DFT results

Q: What does HISS give for AuHfLu2 (space group P4/mmm, No. 123)?
A: The density of states within about 0.2 eV of the Fermi level is 0.739 states/eV per atom and the mean Fermi velocity is 3.678 10⁵ m/s.

Q: What does GGA-PBEsol give for CMgY3 (space group Pm-3m, No. 221)?
A: The resistivity times mean free path, ρλ (mean over directions) is 12.89 10⁻¹⁶ Ω m², the Poisson's ratio (Hill average) is 0.283, the longitudinal speed of sound in a polycrystal is 5.250 km/s, the transverse speed of sound in a polycrystal is 2.887 km/s and the elastic Debye temperature is 332.3 K.